First-principles data

We ran r2SCAN+D3(BJ) on a tin dopant on an indium site (Sn_In) (site 1 of 5) in In₅Ga₃Te₂Se₆ [P1, No. 1] (1 in 10) and found that its unit-cell edge length a is 4.024 angstrom, its b-axis length is 8.743 angstrom, its c lattice constant is 13.78 angstrom, its ⟨d⟩ from the doped site to its 4 NNs is 2.748 angstrom and its ΔV_atom/V_atom is 0.233 %.
We ran rVV10 on a bismuth dopant on a tellurium site (Bi_Te) in 1T-SiTe₂ [P3̄m1, No. 164] (1 in 36) (remark: doubtful) and found that its electronic density of states near the Fermi level (within about 0.4 eV) is 0.520 states/eV per atom.